Simulation summary

crystal; space group; case; method; remark; result
(101)-oriented scheelite calcium tungstate surface; -; 4.7 Å film; HISS; -; calculated lowest direct band-gap energy E_dir 7.414 eV
Ag4GaSnSb2; Pmm2, #25; -; TM; doubtful: the cell isn't fully relaxed; density of electronic states g(E) within roughly 0.4 eV on either side of the Fermi level 0.323 states/eV per atom
(010)-oriented V3Se4 surface; C2/m, #12; 6.7 Å film; DFT-r2SCAN; "not the ground state; doubtful"; ionization potential 5.07 eV
LaInZnTe3; P2_1/m, #11; -; DFT-HSE06; -; CBM effective mass 0.23 m₀
(100)-oriented W3CrB4 surface; Imm2, #44; 7.7 Å film; SG4; -; density of electronic states g(E) within roughly 0.2 eV on either side of the Fermi level 0.665 states/eV per atom
(010)-oriented V2CuGa surface; P2_1/m, #11; 4.7 Å film; HISS; -; calculated Eg 0.00 eV
PtSeTe; P3m1, #156; neutral V_Pt defect (site 3 of 5), 45-atom cell, from the pure elements; r2SCAN+D3(BJ); -; formation energy 2.25 eV
Sr2Fe2OS2F2; I4/mmm, #139; neutral V_O defect, 36-atom cell; DFT-r2SCAN; -; "density of electronic states g(E) within roughly 0.4 eV on either side of the Fermi level 0.198 states/eV per atom; near-EF spin polarization -77.62 %; maximum site-projected spin moment 3.498 Bohr magnetons"
NaBTiO4; I-4, #82; -; PBEsol+DMFT; -; "largest persistent d-electron local moment in the paramagnet 0.000 Bohr magnetons; maximum short-time (τ = 0) d-shell moment 1.217 Bohr magnetons"
BeZnS2; Cm, #8; -; DFT (LDA); doubtful; CBM effective mass 0.40 m₀
Cd2Zn2S3Te; R3m; (11-20) surface, 6.1 Å film; DFT-r2SCAN; -; specific surface energy 0.29 J/m²
A15 V3Au; -; La_V defect, 1 in 24; r2SCAN+SOC; -; substitutional energy 2.70 eV
TiIrCuAl; F-43m, #216; Co_Ir defect, 1 in 8; DFT-r2SCAN; -; substitutional energy 1.43 eV
ZrMoN2; P-6m2; -; DFT-r2SCAN; -; "cell length a 3.639 Å; c-axis lattice parameter 4.467 Å"
Pd4Ni2Ge2Si; Amm2, #38; -; DFT (LDA); -; calculated Eg 0.00 eV
Mn3Fe5; R-3m, #166; -; DFT-PBEsol; "not the ground state; doubtful"; mean atomic volume 10.1 Å³/atom
strontium orthostannate (Sr2SnO4); Cmce, #64; Cd_Sn defect, 1 in 4; r2SCAN+rVV10; -; "net spin magnetic moment per cell 2 Bohr magnetons; maximum site-projected spin moment 0.314 Bohr magnetons"
(11-20)-oriented Ga5N2P2Sb surface; R3m, #160; 5.5 Å film; HISS+SOC; -; calculated Eg 0.90 eV
LuCrO4; I41/amd; (110) surface, 7.4 Å film; DFT-PBEsol; -; work function 4.90 eV
Sc4CoCu3; P4/mmm, #123; -; r2SCAN+rVV10; -; "density of electronic states g(E) within roughly 0.4 eV on either side of the Fermi level 0.646 states/eV per atom; near-EF spin polarization 3.69 %; maximum site-projected spin moment 1.278 Bohr magnetons"
Mg2Cu3P; P6_3/mmc, #194; Au_Mg defect, 1 in 12; r2SCAN+D3(BJ); -; density of electronic states g(E) within roughly 0.4 eV on either side of the Fermi level 0.191 states/eV per atom
CsZnAs; P-6m2, #187; -; PET-OMat-S (machine-learned potential); -; lowest q = 0 optical phonon frequency ν_opt (minus sign if imaginary) 51.22 1/cm
NdY3S6; P21/m; (001) surface, 10.6 Å film; DFT-HSE06; -; total magnetic moment per atom 0.30 μ_B/atom
Rh3Ru5; P2/m, #10; -; DFT-PBEsol; -; calculated Eg 0.00 eV
WSTe; F-43m, #216; Br_S defect, 1 in 16; DFT-r2SCAN; doubtful: the cells may differ in a second way, such as a distortion that only some of them made, so their differences needn't come from the stated change; density of electronic states g(E) within roughly 0.4 eV on either side of the Fermi level 0.618 states/eV per atom
rhombohedral silver fulminate (AgNCO); -; Sb_C defect, 1 in 6; DFT-r2SCAN; -; substitutional energy 0.80 eV
BaAg2SnTe3Se; P1; -; DFT-PBEsol; -; mean atomic volume 31.2 Å³/atom
Mg6IrZn; I4/mmm, #139; -; DFT-PBEsol; -; "elastic stiffness c33 57.69 GPa; elastic stiffness c44 60.10 GPa; ν (Hill average) 0.282"
Ta3Ru4Al; P4/mmm, #123; -; DFT-HSE06; doubtful: it includes the strain energy of another functional's geometry; E_form -0.69 eV per atom
Cu4BiP10; R3m; Ge substituting for Bi, 1 in 4; DFT-PBEsol; -; substitutional energy -0.36 eV
KNi2TeSe; Cmcm, #63; -; HISS; -; calculated Eg 0.00 eV
(101)-oriented BaMn2Ge2 surface; I4/mmm, #139; 11.5 Å film; DFT-PBEsol; -; "density of electronic states g(E) within roughly 0.2 eV on either side of the Fermi level 0.659 states/eV per atom; near-EF spin polarization -13.37 %; maximum site-projected spin moment 2.983 Bohr magnetons"